DFT results

W2Mo (space group Cmme) (+1.2% biaxial strain in the (001) plane) was studied in EAM (force field), where its strain energy equals 7.208 meV/atom and its mean in-plane stress σ∥ (positive = tensile) equals 5.951 GPa.
Sn2GePb (space group P3m1) (ε = -3% along [0001], all other strain components zero) was studied in GGA-PBEsol (remark: doubtful), where its strain energy equals 8.724 meV/atom.
ZrSi2O6 (space group C222) (+4.5% shear, axes [001] and [100]) was studied in CHGNet 0.3.0 (machine-learned potential), where its strain energy equals 2.254 meV/atom and its stress in shear equals 0.962 GPa.
MoWS2Se2 (space group P3m1) (+1% (0001) biaxial strain) was studied in GFN1-xTB (tight binding), where its strain energy equals 2.163 meV/atom and its mean in-plane stress σ∥ (positive = tensile) equals 1.860 GPa.
rhombohedral Bi (+4.5% shear, axes [1-100] and [0001]) was studied in DFT-LDA, where its strain energy equals 3.909 meV/atom and its stress in shear equals 0.816 GPa.
Within SevenNet-l3i5+D3(BJ) (machine-learned potential), ZnCdSeTe (space group Pmm2) (-2.4% (100) biaxial strain) is found to have a strain energy of 8.064 meV/atom and a mean in-plane stress σ∥ (positive = tensile) of -1.889 GPa.
Sn2GeSiO8 (space group I-4) (+0.8% (110) biaxial strain) was studied in GGA-PBEsol, where its strain energy equals 0.815 meV/atom and its mean in-plane stress σ∥ (positive = tensile) equals 1.890 GPa.
w-BN (space group P63mc) (+3% biaxial strain in the (0001) plane, other dimensions held) was studied in GGA-PBEsol, where its strain energy equals 33.24 meV/atom and its mean in-plane stress σ∥ (positive = tensile) equals 28.35 GPa.